Computed values

Calculations on trigonal Ga5AlN5As (P3m1, no. 156) with HSE06 yield a density of states within about 0.4 eV of the Fermi level of 0.049 states/eV per atom. Calculations on triclinic Nb9S8 (P1, no. 1) with LDA yield a density of states within about 0.4 eV of the Fermi level of 0.462 states/eV per atom. With HSE06, we obtain for monoclinic SnSc6GeS4 (C2/m, no. 12) (uniaxial strain ε = +2% along [010]) a density of states within about 0.4 eV of the Fermi level of 0.410 states/eV per atom. Calculations on monoclinic NiCoCr6Nb2Zr2 (P2/m, no. 10) (using the Ta2Nb2Cr6CoNi cell parameters) with r2SCAN+rVV10 yield a density of states within about 0.4 eV of the Fermi level of 1.147 states/eV per atom.